Task: estimate the PBEsol result for LaYCo (space group Immm) (at 2 GPa) (remark: without LO-TO splitting).
Answer: highest phonon wavenumber at q = 0 (without LO–TO splitting) 195 1/cm

Q: What does PBEsol give for RbBa2SbO (space group P4/mmm) (remark: without LO-TO splitting)?
A: The highest phonon wavenumber at q = 0 (without LO–TO splitting) is 282 1/cm.

Q: What does PBEsol give for InZnLa<sub>4</sub> (space group P4/mmm) (remark: without LO-TO splitting)?
A: The highest phonon wavenumber at q = 0 (without LO–TO splitting) is 126 1/cm.

Q: What does r2SCAN+D3(BJ) give for ordered GaTe<sub>0.25</sub>Se<sub>0.25</sub>S<sub>0.5</sub> (space group Cm) (+1% equibiaxial strain in (100)) (remark: without LO-TO splitting)?
A: The highest phonon wavenumber at q = 0 (without LO–TO splitting) is 337 1/cm.

Task: estimate the HSE06 result for ordered Mg<sub>0.5</sub>Cd<sub>0.5</sub>Te<sub>0.5</sub>S<sub>0.5</sub> (space group Pm) (shear strain of +5.4% between the [001] and [010] directions) (remark: without LO-TO splitting).
Answer: highest phonon wavenumber at q = 0 (without LO–TO splitting) 331 1/cm

Task: estimate the PBEsol result for Ga<sub>3</sub>BP<sub>4</sub> (space group R3m) (remark: without LO-TO splitting).
Answer: highest phonon wavenumber at q = 0 (without LO–TO splitting) 717 1/cm

Task: estimate the LDA result for In2Al2SbAs3 (space group P-4m2) (+1.5% uniaxial strain along [001]) (remark: without LO-TO splitting).
Answer: highest phonon wavenumber at q = 0 (without LO–TO splitting) 357 1/cm

Task: estimate the PBEsol result for PbHg3TeSe3 (space group Cm) (remark: without LO-TO splitting).
Answer: highest phonon wavenumber at q = 0 (without LO–TO splitting) 179 1/cm

Task: estimate the PET-OMAD-S (machine-learned potential) result for CaZr2Ir2 (space group I4/mmm) (+3% biaxial strain in the (001) plane) (remark: without LO-TO splitting).
Answer: highest phonon wavenumber at q = 0 (without LO–TO splitting) 236 1/cm

Task: estimate the r2SCAN result for GeGa<sub>2</sub>O<sub>4</sub> (space group Ama2) (remark: without LO-TO splitting).
Answer: highest phonon wavenumber at q = 0 (without LO–TO splitting) 874 1/cm

Task: estimate the MACE-MPA-0 (machine-learned potential) result for RhCu2Al3 (space group Cmmm) (remark: without LO-TO splitting).
Answer: highest phonon wavenumber at q = 0 (without LO–TO splitting) 321 1/cm

Task: estimate the optPBE-vdW result for ordered Hf<sub>0.5</sub>Zr<sub>0.5</sub>STe (space group P3m1) (remark: without LO-TO splitting).
Answer: highest phonon wavenumber at q = 0 (without LO–TO splitting) 285 1/cm

Q: What does LDA+SOC give for C<sub>3</sub>IN (space group P2<sub>1</sub>/m) (at 3 GPa) (remark: without LO-TO splitting)?
A: The highest phonon wavenumber at q = 0 (without LO–TO splitting) is 2259 1/cm.

Task: estimate the PBEsol result for SnHgAgCuS<sub>4</sub> (space group I-4) (+2.25% equibiaxial strain in (001)) (remark: without LO-TO splitting).
Answer: highest phonon wavenumber at q = 0 (without LO–TO splitting) 320 1/cm

Task: estimate the r2SCAN result for Hf<sub>3</sub>Si<sub>2</sub> (space group P4/mbm) (-1% equibiaxial strain in (110)) (remark: without LO-TO splitting).
Answer: highest phonon wavenumber at q = 0 (without LO–TO splitting) 429 1/cm

Q: What does PET-MAD-S 1.6 (machine-learned potential) give for B<sub>2</sub>Al<sub>4</sub>N<sub>3</sub>As<sub>3</sub> (space group P3m1) (remark: without LO-TO splitting)?
A: The highest phonon wavenumber at q = 0 (without LO–TO splitting) is 1006 1/cm.

Task: estimate the PBEsol result for PdRuHf<sub>2</sub> (space group Fm-3m) (remark: without LO-TO splitting).
Answer: highest phonon wavenumber at q = 0 (without LO–TO splitting) 159 1/cm

Q: What does PBEsol give for ScGe<sub>2</sub>NbO<sub>8</sub> (space group I-4) (remark: without LO-TO splitting)?
A: The highest phonon wavenumber at q = 0 (without LO–TO splitting) is 776 1/cm.

Q: What does r2SCAN+D3(BJ) give for Zr<sub>3</sub>STe<sub>3</sub>Se<sub>2</sub> (space group P1) (remark: without LO-TO splitting)?
A: The highest phonon wavenumber at q = 0 (without LO–TO splitting) is 288 1/cm.

Q: What does HSE06 give for AuAg<sub>3</sub>La<sub>2</sub>Si<sub>4</sub> (space group C222) (remark: without LO-TO splitting)?
A: The highest phonon wavenumber at q = 0 (without LO–TO splitting) is 434 1/cm.

Task: estimate the HSE06 result for anti-rutile Ti<sub>2</sub>N (uniaxial [110] strain of -0.75%) (remark: without LO-TO splitting).
Answer: highest phonon wavenumber at q = 0 (without LO–TO splitting) 665 1/cm

Task: estimate the SevenNet-l3i5 (machine-learned potential) result for RhPd<sub>2</sub>Fe (space group I-4m2) (at 4 GPa) (remark: without LO-TO splitting).
Answer: highest phonon wavenumber at q = 0 (without LO–TO splitting) 213 1/cm

Q: What does LDA give for SrCa2S3 (space group P-3m1) (remark: without LO-TO splitting)?
A: The highest phonon wavenumber at q = 0 (without LO–TO splitting) is 316 1/cm.

Q: What does PBEsol give for Tl2ZrCl4IBr (space group Cm) (+4.5% biaxial strain in the (001) plane, other dimensions held) (remark: without LO-TO splitting)?
A: The highest phonon wavenumber at q = 0 (without LO–TO splitting) is 294 1/cm.